First-principles data

formula; symmetry; system; functional; result
Mg2SnGeO6; C2/m; 1 + 1 superlattice; r2SCAN; "avg. distance from Ge to its 6 NNs 1.929 Å; avg. distance from Sn to its 6 NNs 2.064 Å"
Pt3PdCoNiGe6; Pm; -; r2SCAN; avg. distance from Ge to its 6 NNs 2.552 Å
ordered CoSi0.5Ge0.5; Pm; 4:4 superlattice; r2SCAN; "avg. distance from Ge to its 6 NNs 2.396 Å; avg. distance from Si to its 6 NNs 2.349 Å"